| compound | symmetry | case | theory | remark | formation energy [eV] |
|---|---|---|---|---|---|
| trigonal SeTeZr | P3m1, trigonal | Se_Zr⁰ defect, relative to the pure elements, supercell of 27 atoms | MACE-MPA-0 (machine-learned potential) | doubtful: it includes the strain energy of another functional's geometry | 3.77 |